Simulation summary

* C, phosphorus on a lattice site in a sheet, on 1 of 32 sublattice sites: PW91 electron affinity 4.19 eV
* beta-Si3N4 in P63/m, (0001) surface, 7.3 Å film: PBEsol electron affinity 3.98 eV [observed: Si3N4 (amorphous): electron affinity 2.1 eV]
* ZrSn3Se8 in P-3m1, sheet, 1 layer: PBE+D3(BJ) electron affinity 5.70 eV
* SnS2, neutral sulfur-on-tin antisite defect in a sheet, supercell of 36 atoms: PBE electron affinity 5.47 eV
* SnPbGe2 in R3m, (11-20) surface, 4.5 Å film: PBE electron affinity 4.12 eV
* YScInN3, (010) film, about 7 Å thick (on the ordered crystal's own axes), with Bi for the outermost Y: r2SCAN electron affinity 2.90 eV
* InS in P63/mmc, sheet, 1 layer: PBEsol+D3 electron affinity 4.60 eV
* Si4CGe3 in Cm, (010) face, film 7.3 angstroms in thickness: r2SCAN+D3(BJ)-ATM electron affinity 4.90 eV
* MnVO4 in Pmn2_1, (100) face, film 5.7 angstroms in thickness: WC electron affinity 5.28 eV
* monoclinic Ag2CO3, (001) face, film 4.9 angstroms in thickness: HSE06@PBE electron affinity 3.95 eV
* Sr2HfZrO6 in I4/m, (100) surface, 5.7 Å film: HSE06 electron affinity 1.29 eV
* 2H-LiNbS2 in P63/mmc, (11-20) surface, 6.7 Å film: HSE06@PBE electron affinity 3.48 eV